First-principles data

According to PET-MAD-S 1.6 (machine-learned potential), TiNbAlC (P-6m2) (-1% biaxial strain in the (0001) plane) has an energy relative to the unstrained cell of 2.781 meV/atom and a mean in-plane stress, positive in tension of -3.233 GPa.
According to PBEsol, Ba₃ZrSn₂O₉ (P4/mmm) (+1% uniaxial strain along [001]) has a lattice constant a of 4.153 Å, a lattice constant c of 12.54 Å, a density of 6.794 g/cm³, a mean distance to the nearest neighbour of 2.247 Å, a shortest distance from Sn to its first shell of neighbours of 2.075 Å and a longest distance from Sn to its first shell of neighbours of 2.081 Å.
At the PBE level, SnBi₂Te₄ (F222) shows a volume of 36.1 Å³/atom.
At the SCAN level, HfSi₂ (hafnium disilicide) (P6/mmm) shows a density of states within about 0.2 eV of the Fermi level of 0.494 states/eV per atom, a mean Fermi velocity of 7.953 10⁵ m/s and an energy relative to the Cmcm structure of 453.0 meV/atom.
At the PBEsol level, a two-dimensional (2D) nanosheet of H₂CdO₂ (-1% biaxial strain in its plane) shows an energy relative to the unstrained cell of 1.274 meV/atom and a mean in-plane stress, positive in tension of -0.707 N/m.
At the PBE level, HgBe3S4 (Cm) shows a hole mass (harmonic mean over directions) of 0.649 m_e.
According to r2SCAN, Ni (Fm-3m) has a net magnetic moment of 0.73 μB/atom. As measured, it has a saturation moment per atom of 0.606 μB (extrapolated to 0 K).
According to PBEsol, FeCoNi (Imm2) (+1% uniaxial strain along [100]) has a volume of 10.7 Å³/atom.
At the LDA level, Mo₂Co (Fm-3m) shows a formation energy of 0.61 eV/atom.
At the PBEsol level, Al₂NP (R3m) (remark: without LO-TO splitting) shows a highest zone-center phonon frequency of 641 cm-1.
At the r2SCAN+rVV10 level, SrSnBr₄ (P4/nmm) (at 4 GPa) shows a lattice constant a of 5.407 Å, a lattice constant c of 11.20 Å, a density of 5.334 g/cm³, a mean distance to the nearest neighbour of 2.901 Å, a shortest distance from Br to its first shell of neighbours of 2.700 Å and a longest distance from Br to its first shell of neighbours of 3.386 Å.
According to PBE, Zn₅C₂Te (P-62m) (-3% biaxial strain in the (0001) plane, other dimensions held) (remark: doubtful) has an energy relative to the unstrained cell of 16.12 meV/atom.
According to PBE, LiRu6P4 (P-6m2) has a formation energy of -0.54 eV/atom.
At the PET-OMAD-S (machine-learned potential) level, CaSc2Ge2 (P4mm) shows a bulk modulus of 38 GPa.
At the r2SCAN+rVV10 level, TaW₂MoS₈ (Pmm2) (-3% uniaxial strain along [100]) shows a density of states within about 0.4 eV of the Fermi level of 0.253 states/eV per atom, an energy relative to the unstrained cell of 12.60 meV/atom and a uniaxial stress, positive in tension of -7.424 GPa.
At the r2SCAN level, Ba2Ti2Se3Te3 (P-6m2) shows a density of states within about 0.2 eV of the Fermi level of 0.385 states/eV per atom.